Relaxed structures from a DFT study of the P vacancy at the In core of the perfect 60° dislocation in InP (F-43m)

They can include metastable forms and reference structures, such as a clean host or a free molecule. Learned potentials proposed many of the starting structures, and made any amorphous part.

The defect in the dipole's cell (In288P287, charge +3, net moment 2 μB), relaxed in r2SCAN:
575
Lattice="19.6787 -20.5315 -0.9592 23.5939 20.5315 0.4259 0 0 16.707" pbc="T T T"
P 23.897 -3.856 -0.071
In 19.046 -2.97 -0.065
P 16.702 -3.874 0.043
In 26.294 -2.984 -0.026
P 21.689 -7.257 0.127
In 24.091 -6.417 0.099
P 11.456 -0.729 0.058
P 21.524 -17.53 0.215
In 23.973 -16.653 0.205
P 24.129 -14.092 0.229
In 26.571 -13.266 0.238
P 26.617 -10.686 0.204
In 21.767 -9.817 0.207
In 29.048 -9.827 0.239
P 29.013 -7.225 0.161
In 16.899 -6.421 0.212
In 16.843 -16.655 0.278
P 16.957 -14.11 0.343
In 19.349 -13.231 0.268
P 19.37 -10.677 0.267
In 14.617 -9.868 0.4
P 14.55 -7.336 0.404
In 31.34 -6.073 0.403
In 12.054 -3.176 0.436
P 12.236 -10.721 0.541
In 35.046 -2.715 0.517
In 9.81 -6.649 0.649
P 42.171 -0.461 0.592
In 37.599 0.523 0.633
P 35.113 -0.229 0.72
P 7.396 -7.345 0.769
P 9.782 -4.152 0.809
P 38.033 3.024 0.781
In 5.349 -2.937 0.927
In 35.848 7.294 0.897
In 33.436 4.053 0.953
P 33.432 6.558 1.006
P 6.045 -0.445 1.126
In 1.345 0.471 1.106
P 31.092 3.13 1.065
In 31.006 10.668 1.11
In 8.543 0.408 1.157
P 9.218 2.902 1.197
In 28.659 7.335 1.177
P 28.612 9.86 1.211
In 11.791 3.648 1.306
In 26.462 3.856 1.339
P 11.771 6.279 1.276
P 26.313 6.401 1.298
In 14.187 7.237 1.334
P 14.2 9.853 1.279
In 16.645 10.673 1.343
In 23.884 10.684 1.312
P 16.735 13.26 1.349
In 26.339 14.143 1.301
P 19.115 6.398 1.39
In 21.523 7.251 1.371
P 21.484 9.812 1.351
P 23.947 13.243 1.353
In 19.185 14.095 1.383
P 26.545 16.695 1.396
In 21.9 17.552 1.446
P 14.913 -0.534 1.513
P 16.858 2.972 1.455
P 24.112 2.955 1.456
In 19.272 3.836 1.473
P 19.438 16.66 1.456
P 29.409 -0.662 1.551
In 17.274 0.425 1.63
P 22.151 -0.465 1.709
In 24.517 0.422 1.685
In 30.247 -3.374 1.803
In 31.42 0.756 1.904
P 20.264 -3.849 2.043
P 27.65 -3.839 2.046
In 22.647 -2.992 2
In 15.504 -3.004 2.113
P 25.315 -7.274 2.207
In 20.475 -6.402 2.212
In 27.716 -6.408 2.222
In 20.367 -16.655 2.312
In 22.931 -13.236 2.32
P 22.969 -10.675 2.298
P 30.271 -10.719 2.338
In 25.388 -9.841 2.287
P 18.096 -7.272 2.301
P 32.727 -7.161 2.35
P 17.952 -17.562 2.359
P 20.519 -14.1 2.352
In 15.804 -13.239 2.444
In 18.181 -9.822 2.36
P 15.803 -10.702 2.477
In 13.358 -6.521 2.505
In 35.209 -6.426 2.476
P 13.233 -3.991 2.5
In 11.039 -9.928 2.646
P 11.006 -7.415 2.718
P 35.553 -3.849 2.661
In 38.069 -2.984 2.651
P 38.616 -0.464 2.721
In 41.068 0.442 2.696
In 6.269 -6.46 2.874
In 8.747 -3.21 2.925
In 34.006 0.704 2.883
In 36.946 3.929 2.893
P 6.352 -3.919 2.998
P 34.551 3.174 3.024
P 37.008 6.452 2.972
In 32.249 7.36 3.11
P 2.468 -0.43 3.192
In 4.921 0.478 3.214
In 29.922 4.008 3.164
P 29.866 6.52 3.245
P 32.209 9.873 3.181
P 9.512 -0.756 3.266
P 5.483 3 3.252
In 7.984 3.805 3.281
P 8.102 6.383 3.291
In 27.438 10.711 3.311
P 13.142 2.89 3.422
P 27.673 2.915 3.396
P 15.451 6.397 3.438
In 10.561 7.2 3.353
In 25.117 7.265 3.388
P 17.86 9.821 3.437
P 25.063 9.816 3.391
In 12.999 10.749 3.359
In 20.284 10.666 3.44
P 27.469 13.251 3.377
In 13.636 0.359 3.507
In 15.574 3.821 3.514
In 22.899 3.839 3.53
P 22.734 6.392 3.459
In 17.88 7.248 3.47
P 20.365 13.233 3.468
In 22.784 14.109 3.451
P 23.027 16.666 3.531
In 25.442 17.588 3.497
In 28.149 0.373 3.611
P 20.515 2.971 3.576
P 25.784 -0.493 3.779
P 18.532 -0.45 3.758
In 20.913 0.431 3.762
P 23.918 -3.855 4.107
In 19.048 -2.968 4.11
In 26.336 -3.012 4.098
P 16.703 -3.872 4.219
P 31.614 -3.609 4.218
P 11.454 -0.731 4.232
P 21.687 -7.259 4.31
P 29.088 -7.184 4.31
In 24.088 -6.415 4.283
P 21.527 -17.529 4.395
In 23.976 -16.648 4.384
P 24.136 -14.086 4.407
In 26.579 -13.255 4.415
In 19.34 -13.24 4.446
P 19.367 -10.684 4.445
P 26.638 -10.672 4.379
In 21.764 -9.819 4.385
In 29.068 -9.792 4.408
In 16.901 -6.418 4.389
In 31.539 -6.241 4.428
In 16.816 -16.678 4.454
P 16.948 -14.127 4.52
In 14.621 -9.863 4.577
P 14.551 -7.331 4.581
In 12.052 -3.178 4.61
In 34.186 -2.882 4.633
P 12.239 -10.711 4.719
In 9.809 -6.65 4.825
P 42.176 -0.464 4.779
In 37.486 0.447 4.807
P 7.394 -7.346 4.944
P 35.008 -0.414 4.888
P 9.78 -4.153 4.983
P 38.008 2.962 4.957
In 5.348 -2.938 5.105
In 33.449 4.08 5.135
In 35.856 7.305 5.075
P 33.439 6.581 5.186
P 6.045 -0.446 5.305
In 8.542 0.406 5.335
In 1.347 0.472 5.289
P 31.099 3.184 5.252
In 28.659 7.33 5.343
In 31.004 10.666 5.284
P 9.218 2.899 5.375
P 28.611 9.856 5.383
In 11.791 3.644 5.484
In 26.472 3.827 5.476
P 11.771 6.272 5.454
P 26.319 6.38 5.458
In 14.191 7.225 5.516
In 21.521 7.252 5.543
P 14.205 9.833 5.462
P 21.482 9.813 5.527
In 16.645 10.671 5.527
In 23.882 10.685 5.484
P 23.947 13.242 5.531
P 16.728 13.255 5.538
In 26.339 14.142 5.479
P 24.114 2.949 5.62
P 16.856 2.973 5.63
In 19.269 3.837 5.646
P 19.113 6.399 5.566
In 19.181 14.078 5.566
P 26.544 16.695 5.576
In 21.922 17.547 5.646
P 14.91 -0.532 5.688
P 19.48 16.636 5.687
P 29.341 -0.441 5.811
In 17.271 0.427 5.803
In 24.538 0.418 5.831
P 22.163 -0.462 5.875
P 20.268 -3.845 6.217
P 27.684 -3.812 6.218
In 22.653 -2.988 6.164
In 30.131 -2.907 6.211
In 31.427 0.853 6.178
In 15.5 -3.002 6.286
P 25.367 -7.245 6.372
In 20.473 -6.398 6.39
In 27.792 -6.388 6.379
P 17.943 -17.569 6.533
In 20.359 -16.655 6.486
P 20.521 -14.098 6.527
In 22.935 -13.228 6.494
P 22.984 -10.664 6.473
P 30.271 -10.716 6.51
In 18.182 -9.821 6.537
In 25.404 -9.819 6.457
P 18.096 -7.271 6.479
P 32.734 -7.176 6.536
In 15.805 -13.24 6.619
P 15.804 -10.702 6.654
In 13.359 -6.517 6.681
In 35.201 -6.389 6.663
P 13.23 -3.989 6.676
P 35.404 -3.81 6.708
In 11.041 -9.921 6.823
In 37.921 -2.985 6.771
P 11.006 -7.41 6.895
P 38.578 -0.482 6.885
In 41.034 0.435 6.864
In 34.044 0.685 7.016
In 6.269 -6.461 7.05
In 8.75 -3.211 7.101
In 36.953 3.924 7.058
P 37.011 6.449 7.146
P 6.356 -3.92 7.174
P 34.561 3.164 7.193
In 29.919 4.047 7.344
In 32.252 7.375 7.288
P 9.515 -0.756 7.444
P 2.471 -0.432 7.372
In 4.923 0.478 7.393
P 5.483 3 7.429
P 29.865 6.552 7.426
P 32.21 9.886 7.359
In 7.984 3.806 7.457
P 8.103 6.384 7.468
In 10.561 7.202 7.527
In 25.118 7.263 7.546
In 13.001 10.74 7.54
In 27.439 10.708 7.484
P 13.145 2.89 7.6
P 27.649 3.003 7.595
P 15.453 6.393 7.622
P 22.734 6.391 7.63
P 17.861 9.818 7.62
P 25.064 9.814 7.56
In 20.285 10.662 7.623
P 27.469 13.248 7.553
In 22.783 14.102 7.632
In 13.639 0.359 7.685
P 20.513 2.974 7.748
In 15.577 3.819 7.695
In 22.899 3.839 7.694
In 17.882 7.246 7.65
P 20.364 13.226 7.655
P 23.038 16.657 7.726
In 25.449 17.585 7.683
In 28.071 0.492 7.845
P 18.529 -0.446 7.929
In 20.91 0.434 7.923
P 25.753 -0.475 7.964
P 23.921 -3.848 8.276
In 19.038 -2.965 8.278
In 26.332 -2.99 8.252
In 24.107 -6.409 8.443
P 16.696 -3.872 8.393
P 31.584 -3.574 8.405
P 11.456 -0.729 8.412
P 21.702 -7.253 8.48
P 29.082 -7.187 8.497
P 21.521 -17.53 8.568
In 16.816 -16.678 8.63
In 23.972 -16.648 8.558
P 24.135 -14.085 8.582
In 26.577 -13.253 8.59
In 19.343 -13.237 8.621
P 19.373 -10.681 8.62
P 26.637 -10.669 8.553
In 21.771 -9.815 8.558
In 29.069 -9.799 8.584
In 16.899 -6.418 8.565
In 31.508 -6.229 8.581
P 16.951 -14.127 8.696
In 14.62 -9.863 8.752
P 14.549 -7.331 8.757
In 12.054 -3.175 8.789
In 34.207 -2.885 8.78
P 12.239 -10.713 8.894
P 42.16 -0.468 8.941
In 9.811 -6.646 9.002
In 37.484 0.445 8.978
P 7.396 -7.34 9.122
P 35.008 -0.411 9.058
P 38.009 2.961 9.131
P 9.782 -4.15 9.162
In 35.856 7.303 9.248
In 5.357 -2.94 9.283
In 33.452 4.075 9.296
P 31.097 3.187 9.42
P 33.439 6.577 9.359
P 6.05 -0.447 9.482
In 8.545 0.407 9.511
In 1.336 0.47 9.459
In 28.658 7.346 9.527
In 31.006 10.674 9.463
P 9.22 2.901 9.551
P 11.772 6.276 9.63
P 26.305 6.428 9.64
P 14.204 9.838 9.647
P 28.611 9.869 9.564
In 11.792 3.647 9.661
In 26.434 3.891 9.662
P 19.116 6.398 9.747
In 14.19 7.229 9.698
In 21.526 7.248 9.722
P 21.485 9.807 9.708
In 16.642 10.681 9.703
In 23.886 10.675 9.662
P 23.948 13.233 9.71
P 16.72 13.266 9.717
In 19.171 14.093 9.742
In 26.339 14.137 9.656
P 16.858 2.977 9.813
P 24.098 2.963 9.797
In 19.274 3.837 9.825
P 19.408 16.656 9.811
P 26.556 16.689 9.754
In 21.869 17.547 9.804
P 14.915 -0.53 9.867
P 22.133 -0.461 10.047
P 29.309 -0.405 9.988
In 17.276 0.43 9.982
In 24.494 0.432 10.003
In 22.624 -2.987 10.317
P 20.249 -3.851 10.384
P 27.65 -3.803 10.394
In 30.084 -2.879 10.365
In 31.416 0.857 10.352
P 25.361 -7.245 10.547
In 15.504 -3 10.465
P 22.983 -10.663 10.649
In 25.404 -9.821 10.632
In 20.476 -6.402 10.559
In 27.779 -6.383 10.558
P 17.944 -17.567 10.709
In 20.361 -16.654 10.661
P 20.522 -14.097 10.704
In 22.935 -13.228 10.671
P 30.271 -10.712 10.688
In 18.182 -9.822 10.711
P 18.097 -7.272 10.652
P 32.713 -7.143 10.712
In 15.806 -13.239 10.793
P 15.804 -10.702 10.829
In 35.189 -6.386 10.841
In 13.36 -6.517 10.858
P 13.234 -3.988 10.854
P 35.383 -3.803 10.892
In 37.915 -2.982 10.935
In 11.042 -9.92 10.998
In 41.043 0.436 11.033
P 11.007 -7.409 11.072
P 38.588 -0.483 11.054
In 6.271 -6.46 11.229
In 34.046 0.701 11.169
In 36.954 3.928 11.226
In 8.753 -3.21 11.281
P 37.012 6.451 11.321
P 6.358 -3.919 11.355
P 34.559 3.175 11.365
P 2.468 -0.432 11.54
In 29.926 4.05 11.518
In 32.255 7.376 11.462
P 32.212 9.887 11.535
P 9.517 -0.755 11.621
In 4.921 0.478 11.565
P 5.483 3.001 11.603
In 7.984 3.808 11.632
P 8.103 6.387 11.644
P 29.868 6.555 11.604
In 10.561 7.205 11.703
In 25.115 7.27 11.745
P 25.065 9.818 11.747
In 27.44 10.712 11.667
In 12.996 10.762 11.718
P 27.472 13.251 11.732
P 13.146 2.895 11.777
P 27.629 3.062 11.761
P 15.449 6.409 11.809
P 22.735 6.392 11.813
In 17.881 7.253 11.828
P 17.855 9.827 11.799
In 20.282 10.665 11.797
P 20.355 13.231 11.828
In 22.777 14.102 11.805
In 25.442 17.585 11.846
In 13.643 0.363 11.864
P 20.515 2.971 11.93
In 15.576 3.83 11.876
In 22.898 3.841 11.884
P 23.027 16.659 11.872
In 27.998 0.564 11.971
P 25.713 -0.46 12.13
P 18.531 -0.45 12.111
In 20.91 0.431 12.114
P 23.85 -3.865 12.438
In 26.222 -2.984 12.38
In 19.046 -2.968 12.46
In 24.094 -6.423 12.618
P 16.702 -3.872 12.571
P 31.567 -3.558 12.592
P 11.459 -0.731 12.583
P 21.526 -17.528 12.742
In 23.975 -16.647 12.734
P 26.633 -10.669 12.731
In 21.765 -9.82 12.735
P 21.69 -7.26 12.656
P 29.073 -7.188 12.67
In 16.901 -6.418 12.74
In 16.822 -16.672 12.806
P 24.136 -14.085 12.758
In 26.578 -13.254 12.767
In 19.343 -13.238 12.798
P 19.368 -10.682 12.796
In 29.064 -9.804 12.761
In 31.493 -6.229 12.786
P 16.95 -14.123 12.872
In 14.621 -9.863 12.928
P 14.551 -7.331 12.934
In 12.056 -3.177 12.967
In 34.239 -2.814 12.96
P 12.239 -10.711 13.07
P 42.172 -0.464 13.112
In 37.528 0.463 13.148
In 9.811 -6.648 13.18
P 35.042 -0.373 13.214
P 7.397 -7.344 13.3
P 9.784 -4.151 13.341
P 38.012 2.977 13.306
In 35.857 7.306 13.423
In 5.349 -2.937 13.458
In 33.45 4.081 13.471
P 33.439 6.581 13.535
In 1.345 0.472 13.632
P 31.097 3.187 13.599
In 31.007 10.669 13.642
P 6.047 -0.445 13.656
In 8.545 0.408 13.688
P 9.22 2.903 13.727
In 28.659 7.339 13.709
P 28.613 9.863 13.743
In 11.794 3.652 13.838
P 11.773 6.284 13.807
P 26.31 6.413 13.831
P 14.181 9.886 13.847
In 23.884 10.683 13.842
In 26.34 14.142 13.832
In 26.446 3.87 13.879
P 19.117 6.397 13.921
In 14.182 7.26 13.882
In 21.524 7.251 13.901
P 21.485 9.811 13.882
In 16.633 10.69 13.881
P 23.949 13.241 13.884
P 16.697 13.277 13.906
In 19.161 14.084 13.921
P 19.445 16.646 13.949
P 26.545 16.695 13.926
In 29.672 -2.748 14.036
P 14.914 -0.533 14.045
P 16.86 2.973 13.988
P 24.103 2.959 13.986
In 19.274 3.836 14.004
In 21.902 17.548 13.966
P 29.241 -0.266 14.107
P 22.146 -0.461 14.238
In 17.276 0.426 14.161
In 24.511 0.43 14.212
P 27.487 -3.851 14.539
In 22.636 -2.985 14.526
In 31.446 0.837 14.471
P 20.258 -3.849 14.57
In 15.505 -3.003 14.643
P 25.339 -7.256 14.726
In 20.474 -6.402 14.739
In 27.765 -6.433 14.738
In 20.368 -16.653 14.837
In 22.934 -13.232 14.848
P 22.975 -10.669 14.826
In 25.394 -9.83 14.812
P 18.095 -7.272 14.829
P 17.953 -17.56 14.884
P 20.522 -14.097 14.88
P 30.268 -10.701 14.869
In 18.181 -9.822 14.889
In 15.804 -13.239 14.971
P 15.803 -10.702 15.006
P 32.637 -7.018 14.994
In 13.36 -6.52 15.035
In 35.16 -6.394 15.043
P 13.235 -3.99 15.032
P 35.468 -3.805 15.021
In 38.033 -2.973 15.08
In 11.041 -9.925 15.176
P 11.007 -7.413 15.249
P 38.615 -0.461 15.233
In 41.07 0.443 15.209
In 34.073 0.695 15.324
In 6.27 -6.46 15.405
In 36.948 3.931 15.403
P 6.354 -3.919 15.528
In 8.749 -3.209 15.456
P 34.552 3.173 15.542
P 37.008 6.453 15.498
In 32.252 7.367 15.642
P 2.468 -0.429 15.718
In 4.922 0.479 15.742
In 29.921 4.03 15.709
P 32.211 9.879 15.714
P 9.516 -0.755 15.797
P 5.484 3.002 15.78
In 7.986 3.809 15.809
P 8.106 6.389 15.821
P 29.867 6.538 15.782
In 27.44 10.711 15.844
In 10.564 7.21 15.881
In 25.116 7.269 15.925
P 25.064 9.819 15.924
In 12.969 10.837 15.926
P 27.47 13.251 15.908
In 13.639 0.359 16.039
P 13.145 2.892 15.953
P 27.653 2.983 15.962
In 15.575 3.823 16.046
P 15.453 6.4 15.972
P 22.735 6.392 15.991
In 17.883 7.249 16.001
P 17.86 9.822 15.964
In 20.285 10.666 15.972
P 20.365 13.233 15.998
In 22.784 14.108 15.979
In 25.441 17.588 16.025
P 20.515 2.971 16.109
In 22.899 3.84 16.069
P 23.025 16.665 16.054
P 18.532 -0.452 16.29
P 25.747 -0.474 16.333
In 20.912 0.431 16.297
In 28.078 0.469 16.297
